First-principles data

Formula  Symmetry  Case  Method  Result
orthorhombic LiPdRhI6  Fdd2, orthorhombic  -  r2SCAN+rVV10  mean atomic volume 31.9 A^3/atom
FeSnS3  Cc  element: Fe  r2SCAN+U+V (U and V by linear response)  maximum local magnetic moment (r2SCAN+U+V) 3.56 μB
BiRuI  P21/m  -  r2SCAN  calculated band gap E_g 0.00 eV
tetragonal Rb3Fe2F7  I4/mmm, tetragonal  -  r2SCAN+U  net magnetic moment μ 0.00 μ_B/atom